| compound | symmetry | theory | theoretical lowest direct bandgap [eV] |
|---|---|---|---|
| cubic Cs2AgCoF6 | Fm-3m, No. 225 | r2SCAN | 0.77 |